First-principles data

r2SCAN+rVV10 gives a Si atom (in Cl2Si; bonded to 2 Cl, and to 2 O of the surface) of the adsorbed product of the step SiCl3* → SiCl2* + Cl* (earlier: Si2Cl6 dissociates at its bond to SiCl3; SiCl3 = trichlorosilyl) on bare monoclinic ZrO2(-111) (coverage 0.75 per nm²) (remark: the product may have lower forms) a min. Si-Cl bond distance of 2.03 angstrom, a longest Si-Cl bond distance of 2.05 angstrom, a minimum Si–O bond distance to the substrate of 1.59 angstrom, a distance from Si to the farthest surface O atom bonded to it of 1.64 angstrom and a height z (z = 0 at the top heavy atom of the adsorbate-free surface) of 1.3 angstrom.
r2SCAN+rVV10 gives a Si atom (in Cl2Si; bonded to 2 Cl, and to 3 Rh of the surface) of reacted SiHCl3 (split into Cl2Si (on Rh), H (on Rh) and Cl (on Rh)) on pristine Rh(111) (surface coverage 1.01 nm⁻²) (remark: other products may be lower) a min. Si-Cl bond distance of 2.05 angstrom, a longest Si-Cl bond distance of 2.16 angstrom, a minimum Si–Rh bond distance to the substrate of 2.26 angstrom, a distance from Si to the farthest surface Rh atom bonded to it of 2.78 angstrom and a height z (z = 0 at the top heavy atom of the adsorbate-free surface) of 1.9 angstrom.
r2SCAN+rVV10 predicts that a Si atom (in Cl5Si2; bonded to 2 Cl and Si, and to O of the surface) of the adsorbed product of the step O-H* + Si2Cl6 → O-Si(SiCl3)Cl2* + HCl (SiCl3 = trichlorosilyl) on (OH + H)/AlN(10-10) (one Al-OH bond per top Al, one N-H bond per top N) (surface coverage 1.08 nm⁻²) (remark: the surface is metastable, as it has a lower form; the product may have lower forms) has a min. Si-Cl bond distance of 2.06 angstrom, a longest Si-Cl bond distance of 2.07 angstrom, a d_Si-Si of 2.35 angstrom, a bond length between adsorbate Si and surface O of 1.59 angstrom and a height z (z = 0 at the top heavy atom of the adsorbate-free surface) of 1.5 angstrom.